## the third transition state in the aqueous cleavage of the Ge-O bond of Ge(OH)2F-OGe(OH)3 (a cluster model of GeO2) by water, 3 further explicit waters, in pure water, associative path; at this point: H transfer
ωB97M-V/SMD//B3LYP-D4 results
Ge-O Wiberg bond order (bond to the leaving group): 0.47
intrinsic atomic orbital charge on the central Ge: 1.77 e
intrinsic atomic orbital charge on the leaving O: -0.86 e

## the third intermediate in the aqueous cleavage of the Ge-O bond of Ge(OH)2F-OSiH3 (a cluster model of SiGe's oxide) by HF2⁻, 3 further explicit waters, etchant at 1 mol/L, associative path; at this point: adduct
ωB97M-V/SMD//B3LYP-D4 results
Ge-O Wiberg bond order (bond to the leaving group): 0.35
intrinsic atomic orbital charge on the central Ge: 1.79 e
intrinsic atomic orbital charge on the leaving O: -0.84 e

## transition state 2 of the aqueous-phase Ge(OH)2F-OGe(OH)3 + HF reaction (Ge–O scission, cluster model of GeO2), 3 further explicit waters, etchant at 1 mol/L, associative path; at this point: H transfer
ωB97M-V/SMD//B3LYP-D4 results
Ge-O Wiberg bond order (bond to the leaving group): 0.67
intrinsic atomic orbital charge on the central Ge: 1.81 e
intrinsic atomic orbital charge on the leaving O: -0.92 e

## second intermediate in the aqueous cleavage of the Ge-O bond of Ge(OH)2F-OSiH3 (a cluster model of SiGe's oxide) by HF2⁻, 3 further explicit waters, etchant at 1 mol/L, associative path; at this point: adduct
ωB97M-V/SMD//B3LYP-D4 results
Ge-O Wiberg bond order (bond to the leaving group): 0.50
intrinsic atomic orbital charge on the central Ge: 1.78 e
intrinsic atomic orbital charge on the leaving O: -0.96 e

## first intermediate in the aqueous cleavage of the Ge-O bond of Ge(OH)3-OGe(OH)3 (a cluster model of GeO2) by water, 3 further explicit waters, in pure water, associative path; at this point: adduct
ωB97M-V/SMD//B3LYP-D4 results
Ge-O Wiberg bond order (bond to the leaving group): 0.70
intrinsic atomic orbital charge on the central Ge: 1.74 e
intrinsic atomic orbital charge on the leaving O: -0.94 e

## second transition state in the aqueous cleavage of the Ge-O bond of GeH3-OH by H3PO4, 3 further explicit waters, etchant at 1 mol/L, associative path; at this point: Ge-O breaks and H transfer
ωB97M-V/SMD//B3LYP-D4 results
Ge-O Wiberg bond order (bond to the leaving group): 0.21
intrinsic atomic orbital charge on the central Ge: 0.79 e
intrinsic atomic orbital charge on the leaving O: -0.72 e

## second transition state in the aqueous cleavage of the Ge-O bond of Ge(OH)2F-OSiH3 (a cluster model of SiGe's oxide) by H2O2 (keeping its O-O bond), 3 further explicit waters, etchant at 1 mol/L, associative path; at this point: H transfer
ωB97M-V/SMD//B3LYP-D4 results
Ge-O Wiberg bond order (bond to the leaving group): 0.47
intrinsic atomic orbital charge on the central Ge: 1.76 e
intrinsic atomic orbital charge on the leaving O: -0.89 e

## first intermediate in the aqueous cleavage of the Ge-O bond of Ge(OGeH3)(OH)2-OGeH3 (a cluster model of GeO2) by water, 3 further explicit waters, in pure water, associative path; at this point: adduct
ωB97M-V/SMD//B3LYP-D4 results
Ge-O Wiberg bond order (bond to the leaving group): 0.68
intrinsic atomic orbital charge on the central Ge: 1.72 e
intrinsic atomic orbital charge on the leaving O: -0.96 e